Calculated properties

tetragonal GaHgMg2Li4 (P-4m2) was studied in r²SCAN, where its magnitude of the Ga quadrupole coupling constant equals 6.36 MHz and its highest-frequency Ga NQR line equals 3.18 MHz.

delta-Pu (Fm-3m) was studied in r²SCAN, where its interband contribution to ε2 at 0.5 eV equals 80, its interband contribution to ε2 at 0.75 eV equals 78, its interband contribution to ε2 at 1 eV equals 112, its interband contribution to ε2 at 1.25 eV equals 63, its interband contribution to ε2 at 1.5 eV equals 46 and its interband contribution to ε2 at 2 eV equals 36.

cubic Rh2Si (Fm-3m) was studied in r²SCAN, where its density of electronic states at εF equals 0.58 per eV per atom.

orthorhombic PbICl (Pnma) was studied in r2SCAN with spin–orbit coupling, where its spin-orbit-induced spin splitting in the valence band equals 0.00 meV, its valence-band spin-splitting strength αv equals 0.00 eV Å, its conduction-band spin splitting equals 0.00 meV and its linear spin-splitting coefficient of the conduction band equals 0.00 eV Å.

orthorhombic InZrPt2 (Pmmn) was studied in r²SCAN, where its optical dielectric constant (real part, 633 nm) equals 3.2 and its dielectric loss factor ε″ at 633 nm wavelength equals 21.

VFe9Al2 (P4/mmm) was studied in r²SCAN (remark: elastically unstable), where its elastic modulus c11 equals 149 GPa, its elastic modulus c12 equals 203 GPa, its elastic modulus c13 equals 142 GPa, its elastic modulus c33 equals 193 GPa, its elastic modulus c44 equals 58.0 GPa and its elastic modulus c66 equals 151 GPa.

tetragonal Bi4Po2O9Br2 (P4mm) was studied in r2SCAN with spin–orbit coupling, where its spin-orbit-induced spin splitting in the valence band equals 1 meV, its conduction-band spin splitting equals 1 meV and its linear spin-splitting coefficient of the conduction band equals 0.12 eV Å.

Within r²SCAN, HfZrO (P21/c) is found to have a mean net atomic charge of Hf from Bader analysis of 0.67 e, a mean net atomic charge of Zr from Bader analysis of 0.83 e and a mean net atomic charge of O from Bader analysis of -1.50 e.

Within r2SCAN+rVV10 shifted to the HSE06 gap, orthorhombic SnAg2Te2S (Cmc2_1) is found to have an a-axis refractive index at 589 nm of 3.04, an index of refraction for b-polarized light (589 nm) of 3.01 and a refractive index along the c axis at 589 nm of 3.35.

trigonal SrBa3Sb2O9 (P-3m1) was studied in r²SCAN, where its bulk/shear modulus ratio equals 1.71, its longitudinal speed of sound equals 5.64 km/s, its S-wave velocity VS equals 3.23 km/s, its mean acoustic wave velocity equals 3.59 km/s, its θ_Debye equals 431 K and its glass limit of κ_lat equals 1.1 W m-1 K-1.

monoclinic Cr2CoAg2S6 (C2/m) was studied in r²SCAN, where its principal EFG component Vzz at the Ag site equals -20.7 ×10²¹ V/m², its electric field gradient asymmetry η at the silver nucleus equals 0.01, its principal EFG component Vzz at the Co site equals 0.80 ×10²¹ V/m², its electric field gradient asymmetry η at the cobalt nucleus equals 0.41, its magnitude of the Co quadrupole coupling constant equals 8.13 MHz and its highest-frequency Co NQR line equals 1.71 MHz.

GdHCl2 (P63/mmc) was studied in r2SCAN+rVV10, where its magnitude of the H quadrupole coupling constant equals 0.037 MHz, its highest-frequency H NQR line equals 0.028 MHz, its principal EFG component Vzz at the Cl site equals 0.34 ×10²¹ V/m², its electric field gradient asymmetry η at the chlorine nucleus equals 0.03, its magnitude of the Cl quadrupole coupling constant equals 0.668 MHz and its highest-frequency Cl NQR line equals 0.334 MHz.

monoclinic CsUP2O8 (C2/m) was studied in HSE, where its magnitude of the largest U magnetic moment within atomic spheres equals 0.88 μ_B.

tetragonal AlTi8C4 (I4/m) was studied in r²SCAN, where its mean net atomic charge of Ti from Bader analysis equals 1.30 e, its mean net atomic charge of Al from Bader analysis equals -1.36 e and its mean net atomic charge of C from Bader analysis equals -2.26 e.

Within r²SCAN, tetragonal Sn2GaSc (P4/mmm) is found to have a 3d-projected electron count per Sc site in the occupied bands of 1.9, a mean energy of the filled scandium 3d states measured from the Fermi level of -2.17 eV, a 4s-projected electron count per Ga site in the occupied bands of 1.4, a mean energy of the filled gallium 4s states measured from the Fermi level of -5.49 eV, a 4p-projected electron count per Ga site in the occupied bands of 2.0 and a mean energy of the filled gallium 4p states measured from the Fermi level of -3.74 eV.

Within r²SCAN, ScZrCS (P-3m1) is found to have a ΔHf of -1.55 eV per atom.